chalcopyrite CdSiAs2, +1% biaxial strain in the (100) plane by DFT-r2SCAN → energy relative to the unstrained structure 1.470 meV/atom, mean in-plane normal stress in the tension-positive convention 0.972 GPa
CoIrAg (I4mm, No. 107) by DFT-PBEsol → net magnetization 0.6 μB per atom